Task: estimate the r2SCAN+rVV10//rev-vdW-DF2 result for the elementary step CH2C(C)OH* + * → CHC(C)OH* + H* on Rh(211) (remark: the same calculation in rev-vdW-DF2 missed its lab check; the slab's lower magnetic state isn't used).
Answer: E_a from the adsorbed reactant 0.23 eV

Task: estimate the RPBE//rev-vdW-DF2 result for the reaction Al(CH3CH(CH2)CH3)3* → Al(CH3CH(CH2)CH3)2* + CH3CH(CH2)CH3* on Al/Ni-terminated NiAl(110) precovered with 1.8 (Cp) per nm² (1.64 nm² cell) (remark: an adsorbed state may be short-lived; the saddle has no imaginary mode on a rigid slab; getting through the layer probably has a higher barrier; the reactant is unbound in this method, so this means little).
Answer: E_a from the adsorbed reactant 0.55 eV